DFT results

- GaNiV4 in Cmmm, (010)-oriented surface, 6.2 Å film: HSE06 work function 4.7 eV
- InPt2Y2 in P4/mbm, (100)-oriented surface, 11.5 Å film: WC work function 2.8 eV
- IrCuZnGa, (100) film, about 10 Å thick, with Ag for the outermost Cu: PBEsol work function 4.6 eV
- Ta4Co2PdSe12 in C2/m, 2D form, 2 layers: r2SCAN+D3(BJ) work function 5.4 eV
- Ti3Se in Cmcm, (010)-oriented surface, 14.1 Å film: mBEEF work function 3.8 eV
- Zr4NiAg in P4/mcc, (101) surface, 6.2 Å film: BEEF-vdW work function 3.7 eV
- Cu4Mg2Ca in I4/mmm, (100)-oriented surface, 16.4 Å film: LDA work function 4.3 eV
- Ag8Pd in I4/mmm, (110)-oriented surface, 12.1 Å film: r²SCAN work function 4.3 eV